Crystal & Symmetry & Case & Theory & Remark & Result \\
\hline
3C-SiC & F-43m & interstitial Pt, charge +2, no free-carrier scattering & r2SCAN + T-matrix and Boltzmann transport & this method missed its lab check on dopants that give free carriers; the defect's scattering is probably a little low; may not be converged in the phonon mesh & lattice thermal conductivity at 300 K (1e17 defects/cm³) 500 W/(m K); lattice thermal conductivity at 300 K (1e18 defects/cm³) 468 W/(m K); lattice thermal conductivity at 300 K (1e19 defects/cm³) 338 W/(m K); lattice thermal conductivity at 300 K (1e20 defects/cm³) 130 W/(m K) \\
bixbyite In2O3 & - & Ni in an interstitial position, charge +2, 2 unpaired electrons, no free-carrier scattering & PBEsol (partly with r2SCAN force constants) + T-matrix and Boltzmann transport & the same calculation in r2SCAN missed its lab check on dopants that give free carriers; the defect's scattering is probably a little low; leaves out scattering by the defect's spin or reorientation & lattice thermal conductivity at 300 K (1e17 defects/cm³) 12.8 W/(m K); lattice thermal conductivity at 300 K (1e18 defects/cm³) 12.8 W/(m K); lattice thermal conductivity at 300 K (1e19 defects/cm³) 12.5 W/(m K); lattice thermal conductivity at 300 K (1e20 defects/cm³) 10.5 W/(m K); lattice thermal conductivity at 300 K (1e21 defects/cm³) 6.29 W/(m K) \\
corundum-type Ga2O3 & - & N-for-O substitution, charge +5, N relaxed off the site, like an interstitial beside a vacancy, no free-carrier scattering, 1e20 defects/cm³, averaged over directions & r2SCAN + T-matrix and Boltzmann transport & this method missed its lab check on dopants that give free carriers; the defect's scattering is probably a little low & lattice thermal conductivity at 300 K (free paths limited by boundaries to 20 nm) 4.35 W/(m K); lattice thermal conductivity at 300 K (free paths limited by boundaries to 100 nm) 5.92 W/(m K); lattice thermal conductivity at 300 K (free paths limited by boundaries to 1000 nm) 8.37 W/(m K) \\
zinc blende BP & - & W-for-B substitution, neutral, 1 unpaired electron, 1e20 defects/cm³ & HSE06 (partly with r2SCAN force constants) + T-matrix and Boltzmann transport & the same calculation in r2SCAN missed its lab check; leaves out scattering by the defect's spin or reorientation; rough, as its electronic state depends on the k-points; the force constants are rough & lattice thermal conductivity at 300 K (with only the defect's mass change) 133 W/(m K); lattice thermal conductivity at 300 K (with only the defect's force-constant change) 194 W/(m K) \\
alpha-Al2O3 & R-3c & Cr on Al's site, charge -1, 4 unpaired electrons, no free-carrier scattering, 1e20 defects/cm³, averaged over directions & r2SCAN + T-matrix and Boltzmann transport & this method missed its lab check on dopants that give free carriers; the defect's scattering is probably a little low; leaves out scattering by the defect's spin or reorientation & lattice thermal conductivity at 300 K (free paths limited by boundaries to 20 nm) 11.1 W/(m K); lattice thermal conductivity at 300 K (free paths limited by boundaries to 100 nm) 16.9 W/(m K); lattice thermal conductivity at 300 K (free paths limited by boundaries to 1000 nm) 23.9 W/(m K) \\
diamond cubic Si & Fd-3m, #227 & K at a substitutional site, neutral, 1 unpaired electron, K relaxed off the site & PBEsol (partly with r2SCAN force constants) + T-matrix and Boltzmann transport & the same calculation in r2SCAN missed its lab check; leaves out scattering by the defect's spin or reorientation; from a small supercell, whose images affect the defect strongly; rough, as an atom is too loosely held to be harmonic; rough, as it relaxed to another structure than r2SCAN's; that move may be an artifact of one k-point; sensitive to a small gap between the defect's levels & lattice thermal conductivity at 300 K (1e17 defects/cm³) 129 W/(m K); lattice thermal conductivity at 300 K (1e18 defects/cm³) 118 W/(m K); lattice thermal conductivity at 300 K (1e19 defects/cm³) 86.6 W/(m K); lattice thermal conductivity at 300 K (1e20 defects/cm³) 38.3 W/(m K) \\
wurtzite ZnO & P63mc, #186 & Cu-for-Zn substitution, charge +1, 2 unpaired electrons, no free-carrier scattering, 1e20 defects/cm³, averaged over directions & HSE06 (partly with r2SCAN force constants) + T-matrix and Boltzmann transport & the same calculation in r2SCAN missed its lab check on dopants that give free carriers; the defect's scattering is probably a little low; leaves out scattering by the defect's spin or reorientation; the change in the bonds probably reaches beyond the atoms calculated; from a small supercell, whose images affect the defect strongly & lattice thermal conductivity at 300 K (free paths limited by boundaries to 20 nm) 9.56 W/(m K); lattice thermal conductivity at 300 K (free paths limited by boundaries to 100 nm) 17.3 W/(m K); lattice thermal conductivity at 300 K (free paths limited by boundaries to 1000 nm) 26.4 W/(m K) \\
rutile SnO2 & P42/mnm, #136 & La-for-Sn substitution, charge -1, no free-carrier scattering, 1e20 defects/cm³ & PBEsol (partly with r2SCAN force constants) + T-matrix and Boltzmann transport & the same calculation in r2SCAN missed its lab check on dopants that give free carriers; the defect's scattering is probably a little low & lattice thermal conductivity at 300 K (perpendicular to c) 22.6 W/(m K); lattice thermal conductivity at 300 K (along c) 31.9 W/(m K) \\
rock salt MgO & - & Bi-for-Mg substitution, charge +3, no free-carrier scattering, 1e20 defects/cm³ & PBEsol (partly with r2SCAN force constants) + T-matrix and Boltzmann transport & the same calculation in r2SCAN missed its lab check on dopants that give free carriers; the defect's scattering is probably a little low & lattice thermal conductivity at 300 K (with only the defect's force-constant change) 43.3 W/(m K) \\
2H-AlN & - & Fe in an interstitial position, charge +3, 1 unpaired electron, no free-carrier scattering, 1e20 defects/cm³, averaged over directions & HSE06 (partly with r2SCAN force constants) + T-matrix and Boltzmann transport & the same calculation in r2SCAN missed its lab check on dopants that give free carriers; the defect's scattering is probably a little low; leaves out scattering by the defect's spin or reorientation & lattice thermal conductivity at 300 K (with only the defect's force-constant change, as if it had no mass) 191 W/(m K) \\
zinc blende GeSi & - & O-for-Ge substitution, ordered model, charge -1, 1 unpaired electron, O relaxed off the site, like an interstitial beside a vacancy, no free-carrier scattering, 1e20 defects/cm³ & HSE06 (partly with r2SCAN force constants) + T-matrix and Boltzmann transport & the same calculation in r2SCAN missed its lab check on dopants that give free carriers; leaves out scattering by the defect's spin or reorientation; from a small supercell, whose images affect the defect strongly; the real, disordered material conducts heat much less well & lattice thermal conductivity at 300 K (free paths limited by boundaries to 20 nm) 6.68 W/(m K); lattice thermal conductivity at 300 K (free paths limited by boundaries to 100 nm) 11.6 W/(m K); lattice thermal conductivity at 300 K (free paths limited by boundaries to 1000 nm) 18.3 W/(m K) \\